With DFT-r2SCAN, we obtain for NaLiMoO4 in P4122 an energy above the convex hull of competing phases of 21 meV atom⁻¹.
Calculations on Bi2Si3O6(BO3)2 in I213 with DFT-r2SCAN yield an energy above the convex hull of competing phases of 76 meV atom⁻¹.